DFT results

compound; space group; case; theory; remark; result; experiment
ordered Cd0.4Zn0.6S (11-20); R3m; 3.9-Å-thick slab; PBEsol+D3(BJ); -; specific surface energy 0.65 J/m2; -
Si4C2SnGe; Pm; -; PBEsol; -; V/N 16.6 Å^3/atom; -
ordered TiSi0.5Ge1.5 (100); C2; 8.7-Å-thick slab; PBEsol; -; density of states within about 0.2 eV of the Fermi energy 0.563 states/eV per atom; -
ordered ZnS0.75Se0.25 (11-20); P3m1; 7.6-Å-thick slab; PET-OMAD-S (machine-learned potential); -; specific surface energy 0.41 J/m2; -
Ga3Sc2AlP3N3; Cm; -; PBEsol; doubtful; effective mass of electrons 0.45 m_0; -
Mn6AlGaC2; Fm-3m; -; MACE-MPA-0 (machine-learned potential); -; "transverse acoustic velocity vT in polycrystalline form 3.821 km/s; Debye characteristic temperature from elastic data 560.9 K"; -
W3Mo2N5; P-6m2; -; PBE+U; -; density of states within about 0.4 eV of the Fermi energy 0.534 states/eV per atom; -
Hf5WMo2N8; Pm; -; r2SCAN; -; V/N 11.2 Å^3/atom; -
Li2ZnSi3 (11-20); P3m1; 4.1-Å-thick slab; PBE; -; "average nearest-neighbor distance 2.436 angstrom; vertical distance between the film's topmost and bottommost nuclei 2.737 angstrom; minimum interatomic distance 2.329 angstrom"; -
IrCoAl4; P4/mmm; neutral Al monovacancy, 24-site supercell, all Δμ = 0 relative to the elemental phases; LDA; -; formation enthalpy 2.16 eV; -
ordered Si0.75Ge0.25 (010); Imm2; 19.3 Å thick hydrogen-passivated film; rSCAN; -; conduction band minimum below the vacuum level 3.96 eV; -
ordered GaAs0.5Sb0.5 (11-20); P3m1; 8.5-Å-thick slab; HSE06; -; calculated minimum direct band gap 1.707 eV; bulk GaAs0.5Sb0.5 (alloy, F-43m): band gap 0.81 eV
Ge2SiN4; P2_1/m; C incorporated on the N sublattice (site 3 of 4), 1-in-16 replacement; PBE; -; "total spin moment ms of the cell 1 μB; largest local spin magnetic moment μ_spin 0.403 μB"; -
Zn3SeTe2 (11-20); P3m1; 4.2-Å-thick slab; RPBE; doubtful: it includes the strain energy of another functional's geometry; specific surface energy 0.13 J/m2; -
WCrSi4; C2/m; (100) surface, 11.5 Å film; PBE; doubtful: it includes the strain energy of another functional's geometry; specific surface energy 2.37 J/m2; -
HfZrS2Te2; -; neutral antisite Zr on the Hf sublattice in a sheet, calculated in a cell of 36 atoms; PBE; doubtful; work function Φ 4.63 eV; -
Hf2N2S; P63/mmc; -; PBE; -; "lowest q = 0 optical phonon frequency ν_opt (minus sign if imaginary) 49.24 cm^-1; average ε∞ 8.637; polarization-averaged long-wavelength refractive index 2.939"; -
ordered Hf0.5Ti0.5O2 (010); P2_1/m; 7.3-Å-thick slab; PBE+U; doubtful: the cells may differ in a second way, such as a distortion that only some of them made, so their differences needn't come from the stated change; calculated minimum direct band gap 3.704 eV; -
titanium monosilicide (010); Cmmm; 10.3-Å-thick slab; WC; -; density of states within about 0.2 eV of the Fermi energy 0.715 states/eV per atom; -
TaW3Mo2; Amm2; -; EAM (force field); -; compression modulus 276 GPa; -
ordered W0.5Mo0.5N; Pmm2; -; PBEsol; -; density of states within about 0.4 eV of the Fermi energy 0.523 states/eV per atom; -
PtNiSi2 (100); Pmn2_1; 5.2-Å-thick slab; PBE; -; specific surface energy 1.53 J/m2; -
cobalt disilicide; -; (111)-oriented film, approximately 12 Å thick, with W on the outermost Si sites; PBE; doubtful; largest local spin magnetic moment μ_spin 0.251 μB; -
silver(I) chloride; -; (001)-oriented film, approximately 11 Å thick, with Na on the outermost Ag sites; LDA; -; calculated band gap Eg 1.57 eV; -